Sc2SeSF2 (No. 99) (1/1 SL) was studied in WC, where its hole effective mass mh* harmonically averaged over directions equals 0.478 mₑ.
Co2Ni2SnSi (Pmc21) (1 + 1 superlattice) was studied in DFT-PBEsol, where its volumetric mass density equals 8.861 g/cm³, its avg. NN distance rNN equals 2.351 Å, its lattice parameter a equals 3.789 Å, its cell length b equals 7.386 Å, its lattice constant c equals 5.117 Å and its Si–neighbour distance averaged over the 10 closest atoms equals 2.450 Å.
Li2GeSe3 (No. 9) was studied in DFT-PBEsol, where its calculated band gap equals 1.69 eV.
Within DFT (LDA), MoWCoNi (No. 123) (2/2 SL) (remark: doubtful) is found to have an enthalpy of formation of -0.01 eV/atom.